Q: What does HSE06 give for ordered GaP$_{0.5}$Sb$_{0.5}$ (P1, no. 1)?
A: The calculated widest gap near the Fermi level is 0.830 eV and the calculated gap between filled and empty levels is 0.830 eV.

Q: What does MACE-MPA-0 (machine-learned potential) give for rocksalt stannous selenide (110) (8.4 Å film)?
A: The surface energy is 0.15 J/m².